Within DFT-r2SCAN, tetragonal MoNi14Si in P4/mmm, no. 123 is found to have a heat of formation of -0.07 eV/atom.
Cs8TaNbAs2S6 in P1 was studied in HSE06+D3, where its heat of formation equals -1.19 eV/atom.
Within DFT-r2SCAN, LiZn2Al2AsS4 in C2 is found to have a heat of formation of -1.10 eV/atom.
Within DFT-r2SCAN, hexagonal MoAl2 in P6222, no. 180 is found to have a heat of formation of -0.17 eV/atom.
Within DFT-PBEsol, monoclinic TaNb3N5 in Cm, no. 8 is found to have a heat of formation of -1.24 eV/atom.
rhombohedral CaLa7Si8Te24 in R3, no. 146 was studied in r²SCAN+rVV10, where its heat of formation equals -0.88 eV/atom.
Within DFT-r2SCAN, tetragonal Mn2ZnAl in P4/mmm, no. 123 is found to have a heat of formation of -0.19 eV/atom.
tetragonal ScZr2Pt2 in I4/mmm, no. 139 was studied in DFT-r2SCAN, where its heat of formation equals -0.98 eV/atom.
Within revTPSS, rhombohedral Y3PdCu in R3, no. 146 is found to have a heat of formation of -0.39 eV/atom.
monoclinic Mn3Ge2O10 in C2/m, no. 12 was studied in DFT-r2SCAN, where its heat of formation equals -1.88 eV/atom.
Within r²SCAN+rVV10, monoclinic LaBi7S12 in P21/m, no. 11 is found to have a heat of formation of -0.71 eV/atom.
tetragonal EuNi2As2 in P4/nmm, no. 129 was studied in DFT-r2SCAN, where its heat of formation equals -0.79 eV/atom.
Within r²SCAN+U, tetragonal MgCo3Al8O16 in P-4m2, no. 115 is found to have a heat of formation of -2.96 eV/atom.
Within DFT-r2SCAN, tetragonal FeTiN2 in P4/mmm, no. 123 is found to have a heat of formation of -0.99 eV/atom.
Within DFT-r2SCAN, tetragonal Ca15Pd(O2)16 in I4/mmm, no. 139 is found to have a heat of formation of -1.91 eV/atom.
cubic NiP2 in Pa-3, no. 205 was studied in DFT-r2SCAN, where its heat of formation equals -0.42 eV/atom. When NiP2 (C2/c) is measured, the formation enthalpy is -30.9 kcal/mol (298 K).